Simulation summary

Compound  Space group  Method  Remark  Result
Cs3KRb2Au3Cl3  Cm, No. 8  DFT-PBEsol  -  E_f -1.03 eV per atom
Sc2CuAg  P4/mmm, No. 123  DFT (r2SCAN)  -  directionally averaged bare plasma frequency 4.888 eV; ħω_p,ab 4.900 eV; free-carrier plasma energy in the c direction 4.863 eV; (ρλ)_avg over directions 10.91 10⁻¹⁶ Ω m²; ab-plane ρ × λ 10.81 10⁻¹⁶ Ω m²; ρ_0λ along c 11.10 10⁻¹⁶ Ω m²
CaPb2SnTe4  P4/mmm  DD-RSH-CAM  -  calculated band gap 0.81 eV
KRbCdFCl3  Imm2, No. 44  hybrid DFT (HSE06)  doubtful  hole effective mass (harmonic mean over directions) 1.705 mₑ
Cu2TeBr6  R-3, No. 148  optPBE-vdW  -  bulk modulus B_0 15 GPa
AgCu8  I4/mmm, No. 139  EAM (force field)  -  single-crystal elastic constant C44 72.08 GPa; ν_H 0.348; polycrystalline longitudinal sound velocity 4.742 km/s; aggregate shear-wave velocity V_S 2.287 km/s; elastic Debye temperature θ_D 330.0 K
ScCoSi  P4/nmm, No. 129  WC  -  density of states N(E) averaged over approximately E_F ± 0.2 eV 0.664 states/eV per atom
CdSnSeO6  P312, No. 149  LAK  -  calculated minimum vertical band gap 2.094 eV